Simulation summary

Within derived from r2SCAN, and from the RPA on the lowest face (on RPBE's orbitals, with r2SCAN's relaxation), MoV (space group Pm-3m) is found to have a shear modulus × atomic spacing / surface energy (RPA) of 5.2.